rutile TiO2 with 1 Al for Ti and 1 interstitial H in 8 formula units (lowest arrangement found, (110) film clamped to the lattice of IrO2, space group P1, the ideal rutile cell's axes a ≤ b, single domain at 0 K and fixed strain) was studied in r2SCAN+rVV10 with PBEsol's Born charges and ε∞ (remark: this method missed its lab check; the cell is polar, so this may be a frozen ferroelectric's response; r2SCAN+rVV10 missed a lab check of how strain shifts anatase's soft mode; undoped rutile TiO2 comes out much too soft), where its induced polarization along the film normal at E = 1 MV/cm (softer bias polarity) equals 8.72 μC/cm2 and its energy density ∫E dP on charging to 1 MV/cm in the softer of the two out-of-plane directions equals 4.46 J/cm³.
polar orthorhombic (Pca21) HfO2 with Si on 3.12% of the cation sites (stress-free, one quasi-random Hf31SiO64 cell, single domain, axis 1 the long one and 3 along the polarization as counted from fluorite) was studied in DFT-PBEsol (remark: not checked against measurements), where its piezoelectric coefficient e33 equals -1.47 C/m², its piezoelectric coefficient e31 equals -1.99 C/m², its piezoelectric coefficient e32 equals -1.50 C/m², its piezoelectric coefficient e15 equals -0.41 C/m² and its piezoelectric coefficient e24 equals 0.81 C/m².
An O atom (bonded to 4 Zn; 2.89 Å from the defect) at interstitial H (charge -1; as a hydroxyl; nearest metals Zn at 2.3 Å, Zn at 2.5 Å, Zn at 2.6 Å, In at 2.7 Å and Zn at 3.0 Å) in amorphous oxide of In and Zn in the atomic ratio 1:3 was studied in DFT-r2SCAN (remark: such values missed their lab check; a learned potential made the glass; it may ionize in a larger cell; metals trap two of the electrons, and in HSE06 such forms are almost never as stable as charge +1), where its oxygen-17 quadrupolar coupling C_Q equals 2.53 MHz and its electric-field-gradient (EFG) asymmetry η equals 0.53.
Within DD-r2SCAN, Si substituting for Hf in m-HfO2 (net spin 0 μB at charge 0 and 1 μB at charge -1, in a metastable form at charge 0) (remark: one vibration describes it poorly; the host also self-traps holes; such values missed their lab check) is found to have a photoluminescence linewidth at 0 K for recombination of a valence-band hole with the defect in charge state -1 of 0.42 eV.
Within DFT-PBEsol, the Σ29 (520)[001] symmetric tilt grain boundary in diamond-cubic Ge (remark: not checked against measurements; may depend on the cell's size) is found to have a work of separation per unit area of 1.75 J m-2.
The band of the torsion of OH bonded to Si (one mode per cell) at the reacting site before the step O-Hf(C5H5)(NMe2)2* → O-HfH(C5H5)(NMe2)* + MeN=CH2 (earlier: HfCp(NMe2)3 binds at O-H and loses NMe2 as HNMe2) on α-cristobalite SiO2(101) surface with 4.9 single silanol groups per nm² (1.6 nm² cell) was studied in rev-vdW-DF2 (remark: not checked against measurements), where its infrared intensity per cell for polarization perpendicular to the surface equals 1.8 km/mol.
H2S precursor or reactant on an unpassivated α-MoO3(010) surface (coverage 0.77 per nm², intact) was studied in r2SCAN+rVV10, where its total Bader charge summed over the adsorbate atoms, net of nuclear charge equals 0.05 e and its adsorption-induced vacuum level shift equals -0.14 eV.
Within r2SCAN+rVV10, the reaction MoCl5 → MoCl4* + Cl* at a full inhibitor layer of pyridine (bound by pyridine → C5H4N* + ½ H2; 4.5 per nm²) on clean TiN(100) (1.78 nm² cell) (remark: not checked against measurements; from a constrained structure, not a true saddle; the top may be a constrained point on the way into the layer) is found to have a ΔE_TS (vs. separated reactants) of -1.98 eV and a ΔE_TS, inhibited minus uninhibited surface, each at its best site of 3.65 eV.
Within r2SCAN+rVV10//rev-vdW-DF2, SiCl3N(CH3)2/IrSi(011), Si-terminated, axes b < a < c (remark: the same calculation in rev-vdW-DF2 missed its lab check on binding energies) is found to have a harmonic-oscillator adsorption free energy at 10 Pa, 200 °C of 0.17 eV, a harmonic-oscillator adsorption free energy at 10 Pa, 300 °C of 0.47 eV and a harmonic-oscillator adsorption free energy at 10 Pa, 400 °C of 0.76 eV.
the gas-phase ion-pair formation e⁻ + SnCl3(OEt) → SnCl2(OEt)⁺ + Cl⁻ + e⁻ was studied in B2GP-PLYP-D3(BJ)//ωB97X-D3(BJ) (remark: not checked against measurements), where its thermodynamic threshold energy at 0 K equals 8.20 eV.
Within optB88-vdW//r2SCAN+rVV10, the reaction Mo(MeCp)(CO)2(NO) → Mo(CO)2(NO)* + MeCp* (Mo(MeCp)(CO)2(NO) = dicarbonyl(methylcyclopentadienyl)(nitrosyl)molybdenum) on amorphous TiO2 with 4.1 OH per nm² (1.46 nm² cell) (remark: not checked against measurements; one patch of a glass that a learned potential made) is found to have a reaction energy to the adsorbed products relative to the separated reactants (annealed surface) of -0.38 eV.
MgGa2 intermetallic (space group Pbam, no. 55) (r2SCAN structure, axes c < a < b) was studied in LAK, where its ballistic conductance per unit area across the (001) plane equals 0.523 ×10¹⁵ S/m², its ballistic conductance per unit area across the (100) plane equals 0.397 ×10¹⁵ S/m², its ballistic conductance per unit area across the (010) plane equals 0.272 ×10¹⁵ S/m², its ballistic conductance per unit area across the (110) plane equals 0.386 ×10¹⁵ S/m², its ballistic conductance per unit area across the (101) plane equals 0.504 ×10¹⁵ S/m² and its ballistic conductance per unit area across the (011) plane equals 0.517 ×10¹⁵ S/m².
Within a collision-limit estimate on CCSD(T)//PBE0-D3(BJ) with Lindemann falloff, the gas-phase reaction CH3NHCN → CH3 + NHCN (remark: not checked against measurements; the program warned about an electronic state) is found to have a log10 of an upper bound on the rate constant in s⁻¹ at 300 °C, in 100 Pa of N2 of -11.9.
Within DFT-r2SCAN, the N_O defect in a-In-Ga-Zn-O with a cation ratio of In:Ga:Zn = 2:1:2 (charge 0, with N bonded to Ga at 1.83 Å, Ga at 1.94 Å, In at 2.17 Å) (remark: a learned potential made the glass) is found to have a Bader charge of that N of -1.15 e.
an added oxygen atom in amorphous Ti37Al27C36 (in one cell, at the highest saddle of the easiest endless path, with nearby atoms Al 1.75, Al 1.79, Ti 1.98 Å away, without zero-point energy) was studied in RPBE on rescaled r2SCAN geometries (remark: not checked against measurements; for H in metallic glasses such barriers are mostly above the measured ones; a learned potential made the glass), where its energy barrier to permeation per permeating atom measured from gas-phase O2 (S = 1) equals -2.52 eV and its activation energy of the diffusion coefficient equals 1.83 eV.
Within transition-state theory on r2SCAN+rVV10, MoO2Cl2 adsorbed on a full inhibitor layer of pyrrole (bound by pyrrole → C4H4N* + ½ H2; 4.6 per nm²) on bare Mo(110) slab (1.54 nm² cell, gas at 10 Pa) (remark: not checked against measurements; the adsorbed precursor is ionized, so this holds only at about one per cell; with estimated vibrations) is found to have a log10(θ) at adsorption-desorption equilibrium for the intact molecule, 400 °C, reactions ignored of -7.3.
Within rev-vdW-DF2, solid CH3BCl5NSi (SMILES CN(B(Cl)Cl)[Si](Cl)(Cl)Cl) (molecular crystal, space group P21/m, 2 formula units per primitive cell) (remark: this method missed its lab check on differences between like compounds; melting and decomposition are ignored; this functional's sublimation energies depend on the pseudopotentials) is found to have a log10(p_vap/Pa) at 0 °C of 0.3, a log10(p_vap/Pa) at 25 °C of 1.5, a log10(p_vap/Pa) at 50 °C of 2.6, a log10(p_vap/Pa) at 100 °C of 4.3 and a sublimation temperature at 1 Torr vapor pressure of 311 K.
H2_ad → 2 H_ad on Ru(0001) with a preadsorbed H layer of 13.8 atoms nm⁻² (1.02 nm² cell) was studied in rev-vdW-DF2, where its length of the breaking H-H bond at the TS equals 1.08 Å, its magnitude of the imaginary vibrational wavenumber at the saddle point, slab kept rigid equals 555 cm-1 and its net adsorbate charge at the transition state from Bader analysis equals -0.08 e.
Within ωB97M-V//ωB97X-D3(BJ), the gas-phase dissociative electron attachment e⁻ + SnMe(OH)2 → SnMe(OH) + OH⁻ (remark: not checked against measurements) is found to have a thermodynamic threshold energy at 0 K of 0.70 eV.
Within harmonic transition-state theory on RPBE//rev-vdW-DF2, the reaction CuI* + Zn* → ZnI* + Cu* on Cu(111) (remark: no saddle, and the path may rise further) is found to have a log10(k_f/s⁻¹) at 200 °C, per site at unit coverages of 10.6, a log10(k_f/s⁻¹) at 300 °C, per site at unit coverages of 10.9, a log10(k_f/s⁻¹) at 400 °C, per site at unit coverages of 11.1 and a log₁₀(k_−1/s⁻¹), reverse step, per site with θ = 1 for each reacting adsorbate, T = 300 °C of 8.9.
Ge_Ga near the a-SiO2/a-InGaZnO4 interface (2.5 Å into the amorphous InGaZnO4 from interface 1) was studied in DFT-r2SCAN (remark: one site in one model; shallow levels aren't counted), where its stable charge state q for any E_F in the a-InGaZnO4 gap equals 1 e.
the In⁺ + H2O + 2e⁻ product channel in the electron ionization of gas-phase In(OH2) was studied in ωB97M-V//ωB97X-D3(BJ) (remark: not checked against measurements), where its thermodynamic threshold energy at 0 K equals 5.88 eV.
Within rev-vdW-DF2 with HSE06 band edges, interstitial B in AlSb (space group F-43m) (with the pure elements as reservoirs) (remark: a lower state may be missing; the guest may have taken a host atom's site; not checked against measurements) is found to have a ΔH_f (E_F = E_VBM + E_g/2) of 3.80 eV and a preferred defect charge q with the electron chemical potential at mid-gap of 1 e.
the Σ5 (001) twist grain boundary in diamond-cubic Si was studied in DFT-PBEsol (remark: not checked against measurements), where its work of separation per unit area equals 2.52 J m-2.
Ca-doped BaZrO3 perovskite (2 Ca replacing Ba per 8 f.u.) (one quasi-random cell, stress-free) was studied in r2SCAN+rVV10 (remark: not checked against measurements; the perovskite cell's tilts and polarity may come from its cation order), where its E − 0.75 E(perovskite BaZrO3) − 0.25 E(perovskite CaZrO3) equals 170.0 meV per formula unit.
Within transition-state theory on ωB97M-V//r2SCAN+rVV10 (no better than guessing on published processes), the initial uptake of tricarbonyl(trimethylenemethane)ruthenium after the inhibitor trimethoxy(propyl)silane (100 Pa; a layer with a one-molecule gap in each cell wherever it stays) on a-Si3N4 (4.3 NH2/nm², 4.3 NH/nm²) vs. a-SiO2 (4.1 OH/nm²) (precursor at 10 Pa) (remark: r2SCAN+rVV10 missed its lab check on sticking probabilities; first steps on ideal surfaces, not a film's selectivity; one patch of a glass that a learned potential made; the limits are for a further step that takes 1 s or no time; the reference surface relaxed to a lower form; the slab has a lower form; this approach missed its lab check on selectivity) is found to have a lower-bound log₁₀ uptake-rate ratio, Si3N4/SiO2, at 150 °C of -6.0, a lower-bound log₁₀ uptake-rate ratio, Si3N4/SiO2, at 250 °C of -5.3, a lower-bound log₁₀ uptake-rate ratio, Si3N4/SiO2, at 350 °C of -5.0, an upper limit of lg(R_Si3N4/R_SiO2) at T = 150 °C of -4.7, an upper limit of lg(R_Si3N4/R_SiO2) at T = 250 °C of -2.6 and an upper limit of lg(R_Si3N4/R_SiO2) at T = 350 °C of 0.0.
Si3Ge (P-4m2 phase) in which phosphorus substitutes for 2.08% of the germanium (2.5×10²⁰ P atoms per cubic centimeter) (ordered alloy, periodic array of neutral dopants, at the undoped r2SCAN lattice, no spin-orbit coupling) was studied in LAK on r2SCAN geometries (remark: not checked against measurements), where its ratio of doped to pristine band group velocity at the Fermi level, with supercell folding corrected for equals 0.98, its unfolded spectral weight at the Fermi level equals 95 %, its proportion of the band's wavefunction weight on P sites at E = E_F equals 2.9 % and its projection of the pristine host band onto the atom the dopant replaces, at the Fermi surface equals 0.9 %.
Within RPBE//r2SCAN+rVV10, the reaction I* + H* → HI(g) (recombinative desorption) at neighbouring atoms of two dimers in one row (Ge-I and Ge-H) on otherwise H-covered Si(001)-2×1 (2.36 nm² cell) (remark: r2SCAN+rVV10 missed its lab check on barriers; no saddle was found) is found to have an activation energy of 2.14 eV.
Th segregated at the Σ3 (112)[1-10] symmetric tilt grain boundary in fcc Ir (one solute atom per 0.72 nm²) was studied in DFT-PBEsol (remark: the same calculation in r2SCAN missed its lab check), where its impurity segregation energy from substitutional solution in bulk iridium, energetically most favourable site (negative if bound) equals -1.85 eV.
An O atom (bonded to 3 Ga; 2.46 Å from the defect) at an O vacancy holding one H (charge +1; as H on metal; the missing O was bonded to 2 In and 2 Ga; nearest metals In at 2.2 Å, Ga at 2.4 Å, Ga at 2.4 Å, In at 2.8 Å and Ga at 3.4 Å) in amorphous oxide of In and Ga in the atomic ratio 1:1 was studied in HSE06 on r2SCAN geometries (remark: such values missed their lab check; a learned potential made the glass), where its oxygen-17 quadrupolar coupling C_Q equals 6.80 MHz.
Within ωB97M-V/SMD//B3LYP-D4, the second intermediate in the aqueous cleavage of the Ti-N bond of Ti(OH)3-NHTi(OH)3 (a cluster model of the oxidised surface of a nitride of Ti) by oxalic acid (3 further explicit waters, etchant at 1 mol/L, a path on which the metal first binds the new group; at this point: with the bond whole and a new group other than water on the metal) is found to have a Wiberg bond index (WBI) for the Ti-N bond to the departing group of 0.47, a charge of the central Ti in Knizia's intrinsic atomic orbital scheme of 1.48 e and an IAO-derived partial atomic charge on the N being displaced of -0.93 e.
Within B3LYP-D4/C-PCM with 12 explicit outer waters, [MoO2(C2H5O2)(OH)(H2O)] in water (octahedral, singlet, ligand bound by 1 alcohol O and 1 alcohol OH, protonated at coordinated alcohol O; ligand, in any protonation state: ethylene glycol) is found to have a count of accepted hydrogen bonds from outer-sphere water of 5.